DFT results

bixbyite La2O3, nitrogen substitutional on oxygen by r²SCAN (remark: this charge state isn't settled) -> distance from the N atom to its nearest neighbour, O (charge +5) 1.27 Å, displacement of the N atom from the lattice site (charge +5) 2.44 Å, distance from the N atom to its nearest neighbour, O (charge +4) 1.36 Å, displacement of the N atom from the lattice site (charge +4) 2.38 Å, distance from the N atom to its nearest neighbour, O (charge +2) 1.36 Å, displacement of the N atom from the lattice site (charge +2) 1.91 Å
rhombohedral AlLaO3 (R-3c, no. 167), nitrogen substitutional on oxygen by r²SCAN -> distance from the N atom to its nearest neighbour, O (charge +3) 1.46 Å, displacement of the N atom from the lattice site (charge +3) 1.36 Å, distance from the N atom to its nearest neighbour, Al (charge +1) 1.97 Å, displacement of the N atom from the lattice site (charge +1) 0.06 Å, distance from the N atom to its nearest neighbour, Al (charge 0) 1.94 Å, displacement of the N atom from the lattice site (charge 0) 0.01 Å